Formula  Symmetry  Functional  Result
MoPd3Pt4  I4/mmm  DFT-r2SCAN  Fermi-level DOS projected onto Mo 4d orbitals (per eV per Mo atom) 1.55; Fermi-level DOS projected onto Pd 4d orbitals (per eV per Pd atom) 0.75; Fermi-level DOS projected onto Pt 5d orbitals (per eV per Pt atom) 0.61
Au5Sn  Cmmm  DFT-r2SCAN  Fermi-level DOS projected onto Au 5d orbitals (per eV per Au atom) 0.084; Fermi-level DOS projected onto Sn 5s orbitals (per eV per Sn atom) 0.12; Fermi-level DOS projected onto Sn 5p orbitals (per eV per Sn atom) 0.47
CaLaPd2P2  P-3m1  DFT-r2SCAN  Fermi-level DOS projected onto Ca 3d orbitals (per eV per Ca atom) 0.10; Fermi-level DOS projected onto La 5d orbitals (per eV per La atom) 0.19; Fermi-level DOS projected onto La 4f orbitals (per eV per La atom) 0.040; Fermi-level DOS projected onto Pd 4d orbitals (per eV per Pd atom) 0.19; Fermi-level DOS projected onto P 3p orbitals (per eV per P atom) 0.25
Ag2CrH2F8  C2/m  r2SCAN+U  Fermi-level DOS projected onto Ag 4d orbitals (per eV per Ag atom) 0.85; Fermi-level DOS projected onto Cr 3d orbitals (per eV per Cr atom) 0.70; Fermi-level DOS projected onto H 1s orbitals (per eV per H atom) 0.001; Fermi-level DOS projected onto F 2p orbitals (per eV per F atom) 0.12